DFT results

Calculations on a Be_B center in BaInBO3F2 [#190] (1/6 substitution) with SevenNet-0 (machine-learned potential) yield a substitutional energy of 2.43 eV.

With PET-OMat-S (machine-learned potential), we obtain for Si substituting for Al (site 2 of 4) in GaAl2N3 [Cm] (1 in 8) a substitutional energy of 1.65 eV.

Calculations on a Nb_W center (site 2 of 2) in TaW3Si8 [#123] (1/6 substitution) with MACE-MPA-0 (machine-learned potential) yield a substitutional energy of -0.40 eV.

Calculations on a Se_P center in Al4PAs2Sb [#111] (1/4 substitution) with DFT-r2SCAN yield a substitutional energy of 0.60 eV.

With r2SCAN+D3(BJ), we obtain for a Se_S center (next to 3 Hf) in HfZrS4 [#164] (1/16 substitution) a substitutional energy of 0.50 eV.

Calculations on a Pb_Sb center (site 2 of 2) in GeBi2Sb2Te7 [#156] (1/6 substitution) with PET-OMAD-S (machine-learned potential) (remark: doubtful: it includes the strain energy of another functional's geometry) yield a substitutional energy of -0.43 eV.

Calculations on a W_Cr center in orthorhombic CrB (1/12 substitution) with DFT-r2SCAN yield a substitutional energy of 0.31 eV.

With DFT-r2SCAN, we obtain for an O_N center in zincblende GaN [#216] (1/16 substitution) (remark: doubtful) a substitutional energy of -0.66 eV.

With PET-MAD-S 1.6 (machine-learned potential), we obtain for Cd substituting for Ga in InGaAsSb [R3m] (1 in 7) a substitutional energy of 0.07 eV.

Calculations on a Mg_Li center in NaLiTa2O6 [#146] (1/4 substitution) with DFT-PBEsol (remark: doubtful) yield a substitutional energy of 0.10 eV.

With DFT-r2SCAN, we obtain for O substituting for N (next to 1 Hf and 5 Ti) in HfTi3N2 [Amm2] (1 in 8) a substitutional energy of -1.46 eV.

Calculations on a Ge_Si center in Cu2HgSiSe4 [#82] (1/4 substitution) with vdW-DF (remark: doubtful: it includes the strain energy of another functional's geometry) yield a substitutional energy of 0.26 eV.